Computed values

We ran harmonic transition-state theory on optB88-vdW//rev-vdW-DF2 on the reaction Mo(CH2CHCH2)Cp(CO)2* → MoCp(CO)2* + CH2CHCH2* on Mo(110) precovered with 4.6 O per nm² (1.75 nm² surface supercell) (remark: the same calculation in rev-vdW-DF2 missed its lab check on clean surfaces' barriers; any barrier to entering the layer is left out; may be too fast, as any rise to the separated fragments isn't counted) and found that its decadic logarithm of the reactive sticking coefficient at 300 °C in the absence of blocking by the layer is 0.0.

We ran harmonic transition-state theory on rev-vdW-DF2 on N2H4* → NH2NH* + H* on Ru(10-15) precovered with 8.9 O/nm² (1.35 nm² surface supercell) (remark: this method missed its lab check on clean surfaces' barriers; the layer rearranges into a higher form than its reference, and a lower one may exist; the search may have missed a lower arrangement of the layer; any barrier to entering the layer is left out) and found that its decadic logarithm of the reactive sticking coefficient at 300 °C in the absence of blocking by the layer is 0.0.